First-principles data

At the GGA-PBEsol level, Ba2InSbP (space group P21/m) (at 1 GPa) shows a computed band gap E_g of 0.00 eV. According to r²SCAN, Rb2CaSnTe4 (space group I-42m, no. 121) has a stiffness matrix element C33 of 44.34 GPa, a stiffness matrix element C44 of 5.83 GPa, a polycrystalline Poisson's ratio ν (Hill average) of 0.295, a polycrystalline longitudinal sound velocity of 2.427 km/s, a transverse sound velocity v_t of the polycrystalline aggregate of 1.310 km/s and a θ_D from elastic constants of 128.4 K. At the MACE-MPA-0 (machine-learned potential) level, Nb5B6 (space group Cmmm, no. 65) (+1% (001) biaxial strain, out-of-plane dimension fixed) shows a strain energy of 5.123 meV atom⁻¹ and an avg. in-plane stress (+ = tension) of 7.333 GPa. At the SCAN+rVV10 level, Hf4SnS4Se6 (space group P3m1, no. 156) (uniaxial [1-100] strain of +3%, laterally clamped) shows a computed band gap E_g of 0.60 eV. At the PBEsol+D3(BJ)+SOC level, Ag2CdGeTe3Se (space group Cm, no. 8) shows a computed band gap E_g of 0.00 eV. At the MACE-MPA-0 (machine-learned potential) level, Ca2RuCoSn4 (space group Amm2, no. 38) shows a bulk elastic modulus of 66 GPa. According to GGA-PBEsol, Hg2TeS (space group P1, no. 1) (+1.2% axial strain in the [100] direction) has an atomic volume of 27.0 Å³/atom. According to r²SCAN, CaCuSb2 (space group P4/nmm) has a ρ of 5.985 g cm⁻³, a mean NN distance of 2.892 Å, an a of 4.360 Å, a c of 10.13 Å and an average Cu-site bond length (4 nearest neighbors) of 2.618 Å. At the WC level, Cs2CuAuCl6 (space group I4/mmm, no. 139) shows a computed band gap E_g of 0.38 eV. At the PBE0@PBE level, ZrGeO4 (space group R-3m) (on the lattice of ZrHfO4) shows a computed smallest direct gap of 3.840 eV. At the HISS level, SrTiH4 (space group R-3m) shows a mean density of states in a window of roughly ±0.2 eV centred on E_F of 0.182 states/eV per atom, a Voigt–Reuss–Hill shear modulus of 45.90 GPa, a Hill-averaged Young's modulus of 114.6 GPa, a stiffness matrix element C11 of 118.5 GPa, a stiffness matrix element C12 of 49.67 GPa and a stiffness matrix element C13 of 41.26 GPa. According to r²SCAN, VMoB3 (space group Amm2, no. 38) (ordering with Amm2 symmetry, 39% of pairs unlike) has a computed band gap E_g of 0.00 eV. According to r²SCAN, LiLuPtGe (space group F-43m) has a lowest Γ-point phonon frequency excluding acoustic modes (imaginary reported as negative) of 125.0 cm-1. At the r²SCAN level, AgGaP2SeS5 (space group P1, no. 1) (remark: doubtful) shows a directionally averaged hole effective mass (harmonic mean) of 1.056 m0. At the HSE level, Cu2TiSe2Te (space group Imm2, no. 44) (biaxially strained by -1.5% in the (001) plane) shows a computed band gap E_g of 1.22 eV. At the GGA-PBEsol level, PtCo2CuAl4 (space group R-3m, no. 166) shows a mean density of states in a window of roughly ±0.2 eV centred on E_F of 0.333 states/eV per atom. According to MACE-MPA-0 (machine-learned potential), WNi3 (space group P2_1/m, no. 11) (remark: without LO-TO splitting) has a highest phonon wavenumber at q = 0 (without LO–TO splitting) of 251 cm-1. At the r²SCAN level, CaFeOTe (space group P21/m) shows an atomic volume of 20.5 Å³/atom. At the r2SCAN+D3(BJ) level, Ba2SrBr6 (space group P-62m, no. 189) shows a m_e* of 0.54 m0. At the SCAN+rVV10 level, Ca2AlBiO6 (space group R3, no. 146) (remark: doubtful) shows an atomic volume of 11.7 Å³/atom. At the GGA-PBEsol level, La2CdZnP2O2 (space group P-4m2, no. 115) shows a θ_D from elastic constants of 319.4 K. At the PET-OMat-S (machine-learned potential) level, AgGe2As3 (space group Imm2, no. 44) shows an atomic volume of 25.0 Å³/atom. According to HSE, MgCdHg4P4 (space group C2/m, no. 12) (remark: doubtful: it includes the strain energy of another functional's geometry) has a ΔE_f of 0.14 eV atom⁻¹. According to r²SCAN, Sc6IrCo5 (space group Cmmm, no. 65) (+1.5% axial strain in the [001] direction) (remark: doubtful) has a strain energy of 1.890 meV atom⁻¹ and a σ_uniaxial (tensile > 0) of 2.547 GPa. According to SevenNet-0 (machine-learned potential), TiMoNi4Ag2 (space group P-4m2, no. 115) has a lowest Γ-point phonon frequency excluding acoustic modes (imaginary reported as negative) of 80.68 cm-1. Experimentally, AuZn (Pm-3m) has a formation enthalpy of -46.1 kJ/mol (298 K). At the PET-MAD-S 1.6 (machine-learned potential) level, AuZn (space group P2_1/m, no. 11) shows a ΔE_f of -0.22 eV atom⁻¹. According to MACE-MPA-0 (machine-learned potential), orthorhombic Cu3Ge (+1.6% axial strain in the [010] direction) has an atomic volume of 12.9 Å³/atom. According to WC, MnPt7 (space group Cmmm, no. 65) has a mean density of states in a window of roughly ±0.2 eV centred on E_F of 1.230 states/eV per atom, a spin polarization around the Fermi energy of 22.60 % and a largest local spin magnetic moment μ_spin of 3.506 μB. According to AM05, Ca2MgPt4Ge3 (space group P-4m2, no. 115) (biaxially strained by -3% in the (110) plane) has a mean density of states in a window of roughly ±0.2 eV centred on E_F of 0.457 states/eV per atom. At the r²SCAN level, Y4LuP5 (space group I4/m, no. 87) (biaxially strained by +1% in the (001) plane) shows a reflectance R at λ = 589 nm of 36.33 %, a refractive index at a wavelength of 589 nm of 3.318, a k at 589 nm of 1.483, a refractive index at a wavelength of 193 nm of 1.971 and a k at 193 nm of 2.069. At the DD-RSH-CAM level, Ga6PAs5 (space group C2, no. 5) (+2% axial strain in the [100] direction) shows a computed band gap E_g of 1.41 eV. According to HSE, MgCdZn2Se2S2 (space group Cm, no. 8) has a bulk elastic modulus of 59 GPa.